Computed values

gaseous GaCl2(SMe), name: dichloro(methanethiolato)gallium by G0W0@ωB97X-D3(BJ)//ωB97X-D3(BJ) (remark: not checked against measurements) -> binding energy of occupied level 2 counted down from the HOMO, degenerate levels counted once 11.1 eV, binding energy of occupied level 3 counted down from the HOMO, degenerate levels counted once 11.9 eV, binding energy of occupied level 4 counted down from the HOMO, degenerate levels counted once 12.4 eV, binding energy of occupied level 5 counted down from the HOMO, degenerate levels counted once 12.5 eV, binding energy of occupied level 6 counted down from the HOMO, degenerate levels counted once 13.0 eV, binding energy of occupied level 7 counted down from the HOMO, degenerate levels counted once 13.7 eV
gaseous ZnEt(NHMe), name: ethyl(methylamido)zinc by G0W0@ωB97X-D3(BJ)//ωB97X-D3(BJ) (remark: not checked against measurements) -> binding energy of occupied level 2 counted down from the HOMO, degenerate levels counted once 9.8 eV, binding energy of occupied level 3 counted down from the HOMO, degenerate levels counted once 11.7 eV, binding energy of occupied level 4 counted down from the HOMO, degenerate levels counted once 12.3 eV, binding energy of occupied level 5 counted down from the HOMO, degenerate levels counted once 12.7 eV, binding energy of occupied level 6 counted down from the HOMO, degenerate levels counted once 13.8 eV, binding energy of occupied level 7 counted down from the HOMO, degenerate levels counted once 14.3 eV
gaseous AlF(OH)2, name: fluorodihydroxoaluminium by G0W0@ωB97X-D3(BJ)//ωB97X-D3(BJ) (remark: not checked against measurements) -> binding energy of occupied level 2 counted down from the HOMO, degenerate levels counted once 13.1 eV, binding energy of occupied level 3 counted down from the HOMO, degenerate levels counted once 13.2 eV, binding energy of occupied level 4 counted down from the HOMO, degenerate levels counted once 15.3 eV, binding energy of occupied level 5 counted down from the HOMO, degenerate levels counted once 16.4 eV, binding energy of occupied level 6 counted down from the HOMO, degenerate levels counted once 17.6 eV, binding energy of occupied level 7 counted down from the HOMO, degenerate levels counted once 18.3 eV
gaseous SnCl3(acac), name: (acetylacetonato)trichlorotin by G0W0@ωB97X-D3(BJ)//ωB97X-D3(BJ) (remark: not checked against measurements) -> binding energy of occupied level 2 counted down from the HOMO, degenerate levels counted once 11.0 eV, binding energy of occupied level 3 counted down from the HOMO, degenerate levels counted once 11.1 eV, binding energy of occupied level 4 counted down from the HOMO, degenerate levels counted once 11.2 eV, binding energy of occupied level 5 counted down from the HOMO, degenerate levels counted once 11.6 eV, binding energy of occupied level 6 counted down from the HOMO, degenerate levels counted once 11.8 eV, binding energy of occupied level 7 counted down from the HOMO, degenerate levels counted once 11.9 eV
gaseous AlMe2Br, name: bromodimethylaluminium by G0W0@ωB97X-D3(BJ)//ωB97X-D3(BJ) (remark: not checked against measurements) -> binding energy of occupied level 2 counted down from the HOMO, degenerate levels counted once 10.9 eV, binding energy of occupied level 3 counted down from the HOMO, degenerate levels counted once 11.3 eV, binding energy of occupied level 4 counted down from the HOMO, degenerate levels counted once 13.9 eV, binding energy of occupied level 5 counted down from the HOMO, degenerate levels counted once 14.2 eV, binding energy of occupied level 6 counted down from the HOMO, degenerate levels counted once 14.4 eV, binding energy of occupied level 7 counted down from the HOMO, degenerate levels counted once 22.3 eV
gaseous ZnCl(NiPr2), name: chloro(diisopropylamido)zinc by G0W0@ωB97X-D3(BJ)//ωB97X-D3(BJ) (remark: not checked against measurements) -> binding energy of occupied level 2 counted down from the HOMO, degenerate levels counted once 11.0 eV, binding energy of occupied level 3 counted down from the HOMO, degenerate levels counted once 11.3 eV, binding energy of occupied level 4 counted down from the HOMO, degenerate levels counted once 12.0 eV, binding energy of occupied level 5 counted down from the HOMO, degenerate levels counted once 12.2 eV, binding energy of occupied level 6 counted down from the HOMO, degenerate levels counted once 12.7 eV, binding energy of occupied level 7 counted down from the HOMO, degenerate levels counted once 12.8 eV
gaseous ZnEt(nBu), name: butyl(ethyl)zinc by G0W0@ωB97X-D3(BJ)//ωB97X-D3(BJ) (remark: not checked against measurements) -> binding energy of occupied level 2 counted down from the HOMO, degenerate levels counted once 10.6 eV, binding energy of occupied level 3 counted down from the HOMO, degenerate levels counted once 11.6 eV, binding energy of occupied level 4 counted down from the HOMO, degenerate levels counted once 12.1 eV, binding energy of occupied level 5 counted down from the HOMO, degenerate levels counted once 12.5 eV, binding energy of occupied level 6 counted down from the HOMO, degenerate levels counted once 12.8 eV, binding energy of occupied level 7 counted down from the HOMO, degenerate levels counted once 13.9 eV
gaseous GaMe2Et, name: ethyldimethylgallium by G0W0@ωB97X-D3(BJ)//ωB97X-D3(BJ) (remark: not checked against measurements) -> binding energy of occupied level 2 counted down from the HOMO, degenerate levels counted once 9.8 eV, binding energy of occupied level 3 counted down from the HOMO, degenerate levels counted once 12.4 eV, binding energy of occupied level 4 counted down from the HOMO, degenerate levels counted once 12.7 eV, binding energy of occupied level 5 counted down from the HOMO, degenerate levels counted once 13.4 eV, binding energy of occupied level 6 counted down from the HOMO, degenerate levels counted once 13.8 eV, binding energy of occupied level 7 counted down from the HOMO, degenerate levels counted once 14.7 eV
gaseous SnO, name: tin monoxide by G0W0@ωB97X-D3(BJ)//ωB97X-D3(BJ) (remark: not checked against measurements) -> binding energy of occupied level 2 counted down from the HOMO, degenerate levels counted once 10.0 eV, binding energy of occupied level 3 counted down from the HOMO, degenerate levels counted once 14.2 eV, binding energy of occupied level 4 counted down from the HOMO, degenerate levels counted once 26.4 eV
gaseous GaMe2(hmds), name: (bis(trimethylsilyl)amido)dimethylgallium by G0W0@ωB97X-D3(BJ)//ωB97X-D3(BJ) (remark: not checked against measurements) -> binding energy of occupied level 2 counted down from the HOMO, degenerate levels counted once 9.9 eV, binding energy of occupied level 3 counted down from the HOMO, degenerate levels counted once 10.1 eV, binding energy of occupied level 4 counted down from the HOMO, degenerate levels counted once 10.6 eV, binding energy of occupied level 5 counted down from the HOMO, degenerate levels counted once 11.4 eV, binding energy of occupied level 6 counted down from the HOMO, degenerate levels counted once 11.4 eV, binding energy of occupied level 7 counted down from the HOMO, degenerate levels counted once 11.7 eV
gaseous Zn(NEtMe)2, name: bis(ethylmethylamido)zinc by G0W0@ωB97X-D3(BJ)//ωB97X-D3(BJ) (remark: not checked against measurements) -> binding energy of occupied level 2 counted down from the HOMO, degenerate levels counted once 10.9 eV, binding energy of occupied level 3 counted down from the HOMO, degenerate levels counted once 11.5 eV, binding energy of occupied level 4 counted down from the HOMO, degenerate levels counted once 12.4 eV, binding energy of occupied level 5 counted down from the HOMO, degenerate levels counted once 12.5 eV, binding energy of occupied level 6 counted down from the HOMO, degenerate levels counted once 13.2 eV, binding energy of occupied level 7 counted down from the HOMO, degenerate levels counted once 13.3 eV
gaseous AlH2(iBu), name: dihydrido(isobutyl)aluminium by G0W0@ωB97X-D3(BJ)//ωB97X-D3(BJ) (remark: not checked against measurements) -> binding energy of occupied level 2 counted down from the HOMO, degenerate levels counted once 11.0 eV, binding energy of occupied level 3 counted down from the HOMO, degenerate levels counted once 11.9 eV, binding energy of occupied level 4 counted down from the HOMO, degenerate levels counted once 12.5 eV, binding energy of occupied level 5 counted down from the HOMO, degenerate levels counted once 13.1 eV, binding energy of occupied level 6 counted down from the HOMO, degenerate levels counted once 13.8 eV, binding energy of occupied level 7 counted down from the HOMO, degenerate levels counted once 14.0 eV